First-principles data

Compound & Symmetry & Method & Result \\
\hline
NaPt3B & P6/mmm & r2SCAN & density 13.91 g cm⁻³; energy relative to the most stable decomposition products -70 meV/atom; cohesive energy (E_coh) 5.37 eV per atom; DOS at EF 0.27 per eV per atom \\
Sr4Sn4O11 & P1 & r2SCAN & density 6.17 g cm⁻³; energy relative to the most stable decomposition products 75 meV/atom; cohesive energy (E_coh) 5.05 eV per atom \\
CoPd3 & Pm-3m & r2SCAN & density 11.03 g cm⁻³; cohesive energy (E_coh) 4.25 eV per atom \\
Ni5Pt6Ge & Immm & r2SCAN & density 15.89 g cm⁻³; energy relative to the most stable decomposition products 24 meV/atom; cohesive energy (E_coh) 5.28 eV per atom; DOS at EF 0.92 per eV per atom \\
SmInO3 & Pnma & r2SCAN & density 7.77 g cm⁻³; energy relative to the most stable decomposition products 15 meV/atom \\
ErBi3O6 & R-3 & HSE06 & density 8.54 g cm⁻³ \\
TiNb2N & P4/nmm & r2SCAN & density 7.31 g cm⁻³; energy relative to the most stable decomposition products 127 meV/atom; cohesive energy (E_coh) 6.44 eV per atom; DOS at EF 0.61 per eV per atom \\
MnNi4Al3 & Im-3m & r2SCAN & density 6.48 g cm⁻³; energy relative to the most stable decomposition products 24 meV/atom; cohesive energy (E_coh) 4.64 eV per atom; DOS at EF 0.37 per eV per atom \\